First-principles data

Pb2GeSi5 (Cm) | PBEsol | average Pb-site bond length (4 nearest neighbors): 2.671 angstrom
PbSi7 (Pm) | PBE | average Pb-site bond length (4 nearest neighbors): 2.624 angstrom
PbHg5S6 (No. 6) | PBE | average Pb-site bond length (4 nearest neighbors): 2.833 angstrom
Pb2SiGe3 (No. 8) | r²SCAN | average Pb-site bond length (4 nearest neighbors): 2.773 angstrom